crystal & case & theory & remark & mean nearest-neighbour distance of carbon [angstrom] & displacement of the C atom from its ideal lattice site [angstrom] & mean nearest-neighbour distance at the substitution site in the pristine host [angstrom] \\
\hline
BAs:C (F-43m, [C] = 2.3×10²¹ cm⁻³, 6.25% of the B sublattice) & periodic array of neutral dopants, at the undoped r2SCAN lattice, site symmetry -43m & r2SCAN meta-GGA & not checked against measurements & 2.071 & 0.00 & 2.072 \\